DFT results

Ru(EtCp) adsorbed on Ru(10-11)
functional: rev-vdW-DF2
q_ads (Bader): 0.08 e
adsorbate-induced work function change, one adsorbate per 0.93 nm²: -1.02 eV
maximum harmonic vibrational wavenumber of the adsorbate: 3155 1/cm

NH3 adsorbed on Br-precovered Mo(110) with 3.6 Br atoms per nm², slab cell with a surface area of 1.12 nm²
functional: rev-vdW-DF2
q_ads (Bader): 0.07 e
change in work function due to adsorption: -0.45 eV
maximum harmonic vibrational wavenumber of the adsorbate: 3433 1/cm

CoCp(CO)2 adsorbed on amorphous SiO2 with 4.1 Si-CH3 per nm², 0.69 intact molecules per nm²
functional: r2SCAN+rVV10
remark: one small patch, and a learned potential made the glass
adsorbate net charge from Bader analysis: 0.02 e
adsorbate-induced shift of the vacuum level: -0.02 eV